| formula | system | theory | remark | energy separation EC − ET for the +1/-1 transition between the lowest-energy sites of the two charge states [eV] |
|---|---|---|---|---|
| interstitial hydrogen in amorphous indium zinc oxide (In:Zn = 2:1) | 168-atom model no. 7 | r²SCAN | a learned potential made the glass; not checked against measurements; the RPA puts such levels lower in energy; the trap may ionise in a larger cell | -1.08 |